We ran r²SCAN on a (001) slab of VTi$_{5}$C$_{3}$ (C2/m) (terminated by half a plane of C over Ti, Ti$_{2}$C and V) and found that its change in distance of the outermost C atoms from the slab midplane on relaxation is -0.40 Å. When Al$_{\mathrm{Si}}$–Y$_{\mathrm{Hf}}$ in hafnon (HfSiO$_{4}$) is calculated with HSE06, the pairing energy (Al$_{\mathrm{Si}}^{0}$ + Y$_{\mathrm{Hf}}^{1-}$ ⇌ (Al$_{\mathrm{Si}}$-Y$_{\mathrm{Hf}}$)$^{1-}$, positive means attraction) is 0.12 eV and the pairing energy (Al$_{\mathrm{Si}}^{1-}$ + Y$_{\mathrm{Hf}}^{1-}$ ⇌ (Al$_{\mathrm{Si}}$-Y$_{\mathrm{Hf}}$)$^{2-}$, positive means attraction) is -0.46 eV. When a (101) slab of ScY (Pmma) (terminated by Sc over Y) is calculated with r²SCAN, the sphere-integrated magnetic moment of the topmost scandium atoms is 0.19 μ_B and the sphere-integrated magnetic moment of the topmost yttrium atoms is 0.12 μ_B. We ran r²SCAN on a (100) slab of Cu$_{2}$Bi$_{2}$O$_{2}$TeSe (P4mm) (terminated by BiCuOTe over BiCuOSe, from the bulk band edges) and found that its CBM depth below vacuum is 3.87 eV. When the point defect Sc$_{\mathrm{Ce}}$ in cubic CeO$_{2}$ is calculated with r²SCAN (remark: the host may rearrange around Sc_Ce(+1)), the (1+/1-) transition level above the valence band is 0.18 eV. We ran r²SCAN on Mo$_{7}$V$_{2}$ (P$\bar{3}$m1) and found that its ΔE$_{f}$ is -0.10 eV atom⁻¹. We ran r²SCAN on a dilute Al solute in W2C (Pbcn) (remark: it replaces W; with a chemical potential of 0.0 eV for the replaced atom) and found that its enthalpy of dissolution of the solute from its elemental form is 0.29 eV. When the (11-20) surface of KAsF6 (R-3) (ending in F over F and F) is calculated with r²SCAN, the surface energy per unit area is 0.12 J m-2. When diffusion of interstitial iron in orthorhombic Si$_{2}$N$_{2}$O (neutral, unpaired electrons: 2) is calculated with r²SCAN, the [0 0 1] migration barrier is 0.48 eV and the diffusion barrier in the (1 0 0) plane (upper limit) is 2.27 eV. When a random solid solution of W$_{0.619}$Mo$_{0.381}$S$_{2}$ (P6$_{3}$/mmc) is calculated with r²SCAN+rVV10, the average nearest-neighbor distance d(W–S) is 2.40 Å and the average nearest-neighbor distance d(Mo–S) is 2.41 Å. We ran r²SCAN+rVV10 on the Ag–Cd antisite pair in GaCd$_{2}$AgTe$_{4}$ (I$\bar{4}$2m) (charge: 0) and found that its energy required to interchange two atoms on nearby lattice sites is 0.21 eV. When a neutral N vacancy in La3B2N4 (Immm) (N-rich) is calculated with r²SCAN, the formation energy is 3.21 eV. We ran HSE06 on F on O's site next to N on O's site in cubic Y2O3 (Ia-3) and found that its metastable (4+/3+) transition level above the valence band is 0.86 eV, its metastable (4+/3+) transition level below the conduction band is 4.80 eV, its metastable (3+/2+) triple donor level above the valence band is 1.70 eV, its metastable (3+/2+) triple donor level below the conduction band is 3.96 eV, its metastable (2+/1+) double donor level above the valence band is 1.29 eV and its metastable (2+/1+) double donor level below the conduction band is 4.37 eV. We ran HSE06 on Ti$_{\mathrm{Mg}}$–Vac$_{\mathrm{O}}$ in rocksalt MgO (remark: Ti_Mg–v_O(+4) may not be converged) and found that its (4+/3+) transition level above the valence band is 1.58 eV and its (4+/3+) transition level below the conduction band is 4.96 eV. We ran r²SCAN with HSE06 band edges on Ho on Pd's site in PdSe (P42/mbc) (site 8g at 0.11 0.61 0.25) (remark: further charges may be stable; 4f levels left out) and found that its (1+/0) donor level above the valence band is 0.91 eV and its (1+/0) donor level below the conduction band is 0.01 eV. When the Ge–Li antisite pair in La$_{3}$Li$_{4}$Ge$_{4}$ (Immm) (charge: 0) is calculated with r²SCAN, the energy required to interchange two atoms on nearby lattice sites is 1.38 eV.